Ge2 In1 Sc5 [No. 140] by DFT-r2SCAN → Drude plasma frequency 1.53 eV, RMS Fermi velocity 2.04 ×10⁵ m/s, ρ_0 × λ 49.1 ×10⁻¹⁶ Ω m², lowest free-carrier plasma energy 1.45 eV, highest plasma frequency ω_p in any direction 1.57 eV, ρ × λ (best axis) 48.6 ×10⁻¹⁶ Ω m²
Au1 Hg1 Se1 [No. 12] by r²SCAN+rVV10 → m_dh* 0.72 m₀, effective density of states in the valence band at 300 K 1.5e+19 cm⁻³, ΔE(VB1–VB2) 0.85 eV